Computed values

Within r²SCAN+rVV10, CoCp2 adsorbed on hydroxylated monoclinic HfO2(001), with 7.6 bridging OH per nm² (molecular adsorption, coverage 0.95 nm⁻²) is found to have a shortest bond from adsorbate H to surface Hf of 2.60 Å, a largest change in Co-C bond length on adsorption of -0.051 Å and a largest change in C-C bond length on adsorption of 0.026 Å.